DFT results

formula & space group & functional & lowest ω$_{opt}$(Γ) (< 0 if imaginary) [cm⁻¹] \\
\hline
Mn2CuAs2O8 & P-1 & PBEsol & 91.47 \\
F$_6$SnSr & #225 & PBEsol+D3(BJ) & -51.71 \\
IrMnTi$_4$ & #123 & MACE-MPA-0 (machine-learned potential) & 96.20 \\
BiSe$_5$Y$_6$ & #12 & PET-OMat-S (machine-learned potential) & 52.42 \\